Si(100)-(2×1) surface with one NH₂ and one H per dimer (all NH₂ on the same side of the dimer row), etch step (*Si)2(*SiH)Si(NH2) + H2O(g) + H2O(g) → (*Si)2Si(NH2)(OH) + *SiH2 + H2O(g) (H2O breaking the Si-Si dimer bond, with a second H2O as the proton's relay), computational cell spanning 1.18 nm² in the surface plane
functional: r²SCAN+rVV10
ZPE correction to the coadsorption energy of both molecules before reaction: 0.17 eV
ZPE(separated products) − ZPE(separated reactants): 0.03 eV

H/Si₀.₅Ge₀.₅(100)-(2×1) at a coverage of one H on each dimer atom, etch step (*GeH)(*Si)2Si(OH) + H2O(g) + H2O(g) → (*Si)2Si(OH)2 + *GeH2 + H2O(g) (H2O breaking the Si-Ge dimer bond, with a second H2O as the proton's relay), initial d(Si–O) = 1.66 Å, d(Si–Si) = 2.35 and 2.36 Å, d(Si–Ge) = 2.47 Å at the reacting Si, 2.47 Å bond cleaved, 1.22 nm² supercell
functional: r²SCAN+rVV10
remark: one random arrangement of the alloy
ZPE correction to the coadsorption energy of both molecules before reaction: 0.19 eV
ZPE(separated products) − ZPE(separated reactants): 0.00 eV